PBEsol run on zirconium nitride bromide, 2D sheet finished: ionization potential = 6.25 eV
r²SCAN run on zirconium(IV) selenide, 2D sheet finished: ionization potential = 5.85 eV
PBE run on Ga1 In5 Se2 Te4, 2D sheet, +1% biaxial strain in its plane finished: ionization potential = 5.45 eV
r2SCAN+rVV10 run on Se6 Sn1 Ti1 Zr1, 2D sheet finished: ionization potential = 5.99 eV
PBEsol run on Ag1 Bi1 Cl4, 2D sheet, on the lattice of NaBiCl4 finished: ionization potential = 6.24 eV
r²SCAN run on Mo1 S1 Te1, 2D sheet (remark: doubtful) finished: ionization potential = 4.53 eV
PBE run on Mo1 O6 W1, 2D sheet, +2% biaxial strain in its plane (remark: doubtful) finished: ionization potential = 8.60 eV
RPBE run on Cl2 Cr1 Ga1 S2, 2D sheet, on the lattice of CrGaS2Br2 finished: ionization potential = 6.56 eV
PBEsol run on Br4 Cr4 O1 S3, 2D sheet, +1% biaxial strain in its plane (remark: doubtful) finished: ionization potential = 5.62 eV
PBEsol run on Hf1 O4 S1, 2D sheet finished: ionization potential = 4.99 eV
PBE run on antimony tritelluride, 2D sheet finished: ionization potential = 5.11 eV
HSE06 run on InGaSe2, sheet, -1.5% biaxial strain in its plane (remark: doubtful) finished: ionization potential = 6.60 eV
PBE run on S4 Sn1 Ti1, 2D sheet, +1.2% biaxial strain in its plane finished: ionization potential = 6.49 eV
WC run on tungsten(IV) sulfide, 2D sheet finished: ionization potential = 5.72 eV
LDA run on Al4TeSeS2, sheet (remark: doubtful) finished: ionization potential = 5.46 eV
PBE run on gallium monotelluride, 2D sheet finished: ionization potential = 5.24 eV
PBE run on Bi1 Ge1 Sb1 Se4, 2D sheet (remark: doubtful) finished: ionization potential = 5.51 eV
HSE06@PBE run on S1 Se1 Sn1, 2D sheet finished: ionization potential = 6.59 eV
LDA run on Mo1 S1 Se1, 2D sheet (remark: doubtful) finished: ionization potential = 6.25 eV
PBEsol+SOC run on hafnium dioxide, 2D sheet finished: ionization potential = 6.71 eV
HSE06 run on WMoS4, sheet finished: ionization potential = 6.30 eV
LDA run on Ge1 Sb2 Se1 Te3, 2D sheet (remark: doubtful) finished: ionization potential = 5.74 eV
r²SCAN run on Ga3 S1 Se1 Te1, 2D sheet finished: ionization potential = 5.88 eV
PBEsol run on BiInSe2Te, sheet, -0.5% biaxial strain in its plane (remark: doubtful) finished: ionization potential = 5.68 eV